First-principles data

Calculations on the etch step Cl2(g) → Cl (held as an anion, near the surface but with no covalent bond to it) + Cl (on a further Si and a further Si), with the surface's Si-Si parted (the first reaction of Cl2 near the Ge-Si back bond of (*Si)2(*SiCl)GeCl; Ge in place of the reacting Si atom) on Si(100)-(2×1), with one Cl on each dimer atom (1.18 nm² cell) with transition-state theory on r2SCAN+rVV10 (remark: this method missed its lab check on barriers; another bond may react more easily) yield a log10 of the gas-surface reaction rate per open site in s⁻¹ at 1 Torr and 25 °C, gas phase as the initial state of -8.8, a log10 of the gas-surface reaction rate per open site in s⁻¹ at 1 Torr and 250 °C, gas phase as the initial state of -4.1, a log10 of the gas-surface reaction rate per open site in s⁻¹ at 1 Torr and 600 °C, gas phase as the initial state of -1.5, a log10 of the kinetic constant in s⁻¹ for the adsorbed molecule passing over the barrier at 25 °C of -2.1 and a log10 of the kinetic constant in s⁻¹ for the adsorbed molecule passing over the barrier at 250 °C of 3.7.